Calculated properties

According to rev-vdW-DF2, the reaction Ni(acac)2* → Ni(acac)* + acac* on Ni/Si-terminated NiSi(111) precovered with 2.6 H per nm² (1.54 nm² cell, acac: acetylacetonate) (remark: this method missed its lab check on clean surfaces' barriers; the layer rearranges into a higher form than its reference, and a lower one may exist; the path may rise further; only an estimate, as no saddle converged; DFT didn't follow the whole path) has a forward activation barrier from the adsorbed reactant of 0.70 eV and a transition-state energy relative to the gas-phase reactant of -1.79 eV.

At the RPBE//rev-vdW-DF2 level, the elementary step MoO₂Br₂* → MoOBr₂* + O* on O-covered Mo(321) with 10.8 preadsorbed O atoms per nm² (surface cell area 1.11 nm²) (remark: the layer rearranges into a higher form than its reference, and a lower one may exist; the barrier may be too high, as the path starts above the reactants' lowest state; the saddle has no imaginary mode on a rigid slab; the surface itself rearranges) shows a forward activation barrier from the adsorbed reactant of 0.88 eV.

According to rev-vdW-DF2, the reaction Rh(EtCp)(cod)* → Rh(cyclo[C(CHCH3)CHCHCHCH])(cod)* + H* on Rh(100) (cod: 1,5-cyclooctadiene) (remark: this method missed its lab check; an adsorbed state has a lower form, perhaps behind a barrier) has a forward activation barrier from the adsorbed reactant of 0.23 eV.

According to rev-vdW-DF2, RuCl₂(CO)₃(a) → RuCl₂(CO)₂(a) + CO(a) on boron-precovered ruthenium (0001) at 23.6 B nm⁻² (surface cell area 1.02 nm²) (remark: this method missed its lab check on clean surfaces' barriers; the surface itself rearranges; the layer has a lower arrangement that the search missed; the barrier may be too high, as the path starts above the reactants' lowest state; the saddle has no imaginary mode on a rigid slab; the search may have missed a lower arrangement of the layer; a lower path, on which other bonds change too, may exist) has a forward activation barrier from the adsorbed reactant of 0.51 eV.

At the RPBE//rev-vdW-DF2 level, the reaction Ir(EtCp)(cod)* → Ir(cyclo[CCH2CH2CHCHCH2CH2CH])(EtCp)* + H* on Ir(211) precovered with 7.7 O per nm² (1.82 nm² cell, cod: 1,5-cyclooctadiene) (remark: the barrier may be too high, as the path starts above the reactants' lowest state) shows a forward activation barrier from the adsorbed reactant of 2.78 eV.

At the optB88-vdW//rev-vdW-DF2 level, the reaction Al(N(CH3)2)(iPr-amd)* → Al(N(CH3)2)* + iPr-amd* on Al-terminated Ni2Al3(10-11) (iPr-amd: N,N'-diisopropylacetamidinate) (remark: the same calculation in rev-vdW-DF2 missed its lab check; a much lower path may exist; DFT didn't follow the whole path) shows a forward activation barrier from the adsorbed reactant of 1.52 eV.

According to r2SCAN+rVV10//rev-vdW-DF2, dissociation of adsorbed SiCl₄ into SiCl₃* and Cl* on the Ru/Si-terminated (110) surface of CsCl-type RuSi at a F precoverage of 12.3 nm⁻² (surface cell area 0.97 nm²) (remark: the same calculation in rev-vdW-DF2 missed its lab check on clean surfaces' barriers; the surface itself rearranges; the layer rearranges into a lower form than its reference; an adsorbed state may be short-lived; the layer has a lower arrangement that the search missed; counts from the reactant's rearranged layer; the top may be too high, as its layer is in a higher form than the reactant's; may include a further rebuilding of the surface; only an estimate, as no saddle converged; DFT didn't follow the whole path) has a forward activation barrier from the adsorbed reactant of 3.02 eV.

According to optB88-vdW//rev-vdW-DF2, bond scission in SiH₂Cl₂* giving SiHCl₂* + H* on Si-terminated tetragonal WSi₂(112) after adsorption of an additional 14.5 Si atoms nm⁻² (surface cell area 1.24 nm²) (remark: the same calculation in rev-vdW-DF2 missed its lab check on clean surfaces' barriers; the surface itself rearranges; the layer rearranges into a lower form than its reference; an adsorbed state may be short-lived; the search may have missed a lower arrangement of the layer) has a forward activation barrier from the adsorbed reactant of 0.34 eV.

According to r2SCAN+rVV10//rev-vdW-DF2, the reaction Co(tmeda)Cl2* → CoCl2* + tmeda* on Co/Si-terminated CoSi(100) precovered with 20.5 Co per nm² (1.56 nm² cell, tmeda: tetramethylethylenediamine) (remark: the same calculation in rev-vdW-DF2 missed its lab check on clean surfaces' barriers; the energy of spin polarization is rev-vdW-DF2's; an adsorbed state may be short-lived; it may split as it lands; only an estimate, as no saddle converged; the slab's lower magnetic state isn't used; may be off by tenths of an eV, from the treatment of spin) has a forward activation barrier from the adsorbed reactant of 0.32 eV.

At the rev-vdW-DF2 level, the surface reaction CH₃CHCH₂N(CH₃)CH₃* → CH₃N(CH₃)CH₂CHCH₂* + H* over θ-CuAl₂(101) (Al/Cu termination) (remark: this method missed its lab check) shows a forward activation barrier from the adsorbed reactant of 1.48 eV.

At the rev-vdW-DF2 level, CH₃C(CH₂)CH₃(a) → CH₃C(CH₂)CH₂(a) + H(a) on RuAl(110)-Al/Ru (remark: this method missed its lab check) shows a forward activation barrier from the adsorbed reactant of 0.35 eV and a transition-state energy relative to the gas-phase reactant of -0.93 eV.

At the RPBE//rev-vdW-DF2 level, the reaction acac* → CH3C(CH)O* + CH3CO* on Al/Cu-terminated η2-CuAl(001) (axes b < c < a) (acac: acetylacetonate) shows a forward activation barrier from the adsorbed reactant of 0.72 eV.

At the rev-vdW-DF2 level, the surface reaction Al(CH₃)₂Cl* → Al(CH₃)₂* + Cl* on aluminum-terminated D023-ZrAl₃(110) (remark: this method missed its lab check) shows a forward activation barrier from the adsorbed reactant of 0.11 eV and a transition-state energy relative to the gas-phase reactant of -1.35 eV.

At the r2SCAN+rVV10//rev-vdW-DF2 level, the transfer of H from Ti(N(CH₃)₂)2(NH₃)Cl₂* to the surface, giving Ti(N(CH₃)₂)2(NH₂)Cl₂* and H*, on N/Ti-terminated TiN(100) (remark: the same calculation in rev-vdW-DF2 missed its lab check) shows a forward activation barrier from the adsorbed reactant of 1.34 eV.

According to rev-vdW-DF2, transfer of NO from adsorbed Co(NO) to the Co/Si-terminated CoSi₂(110) surface, leaving Co* (remark: this method missed its lab check) has a forward activation barrier from the adsorbed reactant of 0.35 eV.

According to optB88-vdW//rev-vdW-DF2, cleavage of MoF₆* into MoF₅* + F* on a tetragonal MoSi₂(112) slab terminated by Si and pre-covered by 3.2 N(CH₃)₂ per nm² (surface cell area 1.24 nm²) (remark: the same calculation in rev-vdW-DF2 missed its lab check on clean surfaces' barriers; the saddle is mainly another motion than the bond's breaking) has a forward activation barrier from the adsorbed reactant of 0.52 eV.